crystal	space group	system	method	remark	result	expt.
PbCa₂	Fm3̄m	-	DFT (PBE)	-	energy of formation -0.52 eV per atom	PbCa2 (Pnma): formation enthalpy -212 kJ/mol (298 K)
delafossite RhCuO₂	-	+1.6% strain applied along the [11̄00] axis	GLLB-SC	doubtful	mean electron mass 0.58 electron masses	-
Sn₂SrCaO₆	P4/mmm	-	PET-OMAD-S (machine-learned potential)	without LO-TO splitting	top optical phonon 802 cm⁻¹	-
V₃Al₃N₈	P6̄	applied [11̄00]–[0001] shear of +0.75%	DFT (LDA)	doubtful	density of states within about 0.4 eV of the Fermi level 0.166 states/eV per atom	-